| Compound | Symmetry | System | Method | Remark | Substitution energy [eV] |
|---|---|---|---|---|---|
| Sn3Ge13 | Cm, No. 8 | Sn-site Tl (site 3 of 3), 1 of 6 replaced | PET-MAD-S 1.6 (machine-learned potential) | - | 0.73 |
| Ge3N4 (trigermanium tetranitride) | I41/amd, No. 141 | Ge-site Zn (4-fold site), 1 of 12 replaced | vdW-DF2 | - | 1.89 |
| Ag8As | I4/mmm, No. 139 | Ag-site Pt (next to 11 Ag and 1 As), 1 of 24 replaced | r2SCAN+SOC | doubtful: it includes the strain energy of another functional's geometry | -0.19 |
| MgWPt2 | P4/mmm, No. 123 | Mg-site Ag, 1 of 8 replaced | HSE | - | 1.01 |